Q: What does DFT-r2SCAN give for P on S's site next to Re on Mo's site in 2H-MoS2 [P63/mmc] (2H polytype, at the measured lattice, charge 0) (remark: such values missed their lab check, which had only other elements)?
A: The Mo 3d binding-energy shift from the defect-free crystal in the initial-state approximation (average of 2 atoms 4.1 Å from the defect center) is 0.10 eV.